- isolated neutral Al–Ti diatomic system, pair energy minus the sum of the isolated-atom energies, lowest state found: scalar-relativistic MP2 (remark: not checked against measurements; less sure, as one determinant describes the pair poorly) interaction energy (0.8 Å apart) 164.5 eV, interaction energy (1.1 Å apart) 45.94 eV
- diamond cubic Si (space group Fd-3m), B$_\text{Si}$-Si$_\text{i}$ complex, charge 0, spin 1/2, about Cs symmetry, nucleus: Si with 1 B at 1.98 Å and 3 Si at 2.36 to 2.53 Å, part of the defect, 1.98 Å from the atom with the most spin: r2SCAN on HSE06 geometries (remark: this charge is never the stable one; the isotropic part lacks core polarization) isotropic ²⁹Si hyperfine coupling a -32.4 MHz, axial ²⁹Si hyperfine coupling b (A∥ = a + 2b) -10.8 MHz
- Ta(NMe2)5 adsorbed on TiN(111), with a full layer of O in the places of the next N, intact molecule, surface coverage 0.68 nm^-2: vdW-DF2 (remark: not checked against measurements; partly dissociated, with a bond stretched by over 18%; an idealized termination; a bond of the surface opens) adsorption energy (negative if bound) -2.22 eV
- breaking of the Ge-H bond by aqueous OH⁻ in germanium modeled as the cluster GeH(GeH$_3$)$_2$-H, 1 further explicit water, etchant at 1 mol/L, direct path with no adduct: LC-ωPBE-D3(BJ)/SMD//B3LYP-D4 (remark: this method missed its lab check; with so few waters the separated reactants lie too high, so the etchant seems too reactive; ωB97M-V's barriers for Ge and SiGe are far above those from measured etch rates) Gibbs energy barrier at 25 °C (largest rise from the reactants or any minimum reached first) 104.7 kJ/mol, log10 of the Eyring rate per bond in s⁻¹ (25 °C, 1 mol/L of etchant) -5.5
- hcp Ru(10-10) with a flat, clean surface, cut with its top layer 1.56 Å above the next, primitive surface cell: r²SCAN relaxation of the top interlayer spacing (negative if it contracts) -10.4 %
- amorphous Ga-Zn-O with Ga:Zn = 5:1, O atom (bonded to 3 Ga at 1.86 to 2.07 Å), undefected host, quenched structure no. 1: r²SCAN (remark: such values missed their lab check; a learned potential made the glass) quadrupole coupling C_Q of ¹⁷O -4.66 MHz, field-gradient asymmetry η 0.69
- polar orthorhombic (Pca21) ZrO2, (011) film at -1% biaxial strain, single domain, axis 1 the long one and 3 along the polarization as counted from fluorite: PBEsol (remark: not checked against measurements) elastic constant C11 398 GPa, elastic constant C22 391 GPa, elastic constant C33 371 GPa, elastic constant C23 133 GPa, elastic constant C13 126 GPa, elastic constant C12 164 GPa
- C in place of one Ta atom 4.2 Å below the Si-terminated TaSi2(10-12) surface, C relaxes off the site: BEEF-vdW on rescaled rev-vdW-DF2 geometries (remark: the same calculation in rev-vdW-DF2 missed its lab check on pure metals; a host atom moved far off its site; metastable, as the impurity lies lower away from the site) substitution energy (C taken from gaseous CH4 minus 2 H2, Ta returned to solid Ta) 6.67 eV